Simulation summary

When Nb2VAu2 [I4/mmm] is calculated with r2SCAN-L, the E_form is -0.10 eV/atom.